When an arsenic-on-fluorine substitution in rhombohedral AlF3 is calculated with hybrid DFT (HSE06), the nearest-neighbour As–F distance, charge state +4 is 1.73 Å, the off-center distance of the As dopant, charge state +4 is 0.99 Å, the nearest-neighbour As–F distance, charge state +3 is 1.79 Å, the off-center distance of the As dopant, charge state +3 is 1.13 Å, the nearest-neighbour As–F distance, charge state +2 is 2.23 Å and the off-center distance of the As dopant, charge state +2 is 1.29 Å.
We ran DFT (r2SCAN) on an arsenic-on-fluorine substitution in alpha-CaF2 and found that its nearest-neighbour As–F distance, charge state +4 is 1.85 Å, its off-center distance of the As dopant, charge state +4 is 1.82 Å, its nearest-neighbour As–F distance, charge state +3 is 1.92 Å, its off-center distance of the As dopant, charge state +3 is 1.92 Å, its nearest-neighbour As–F distance, charge state +2 is 1.91 Å and its off-center distance of the As dopant, charge state +2 is 1.74 Å.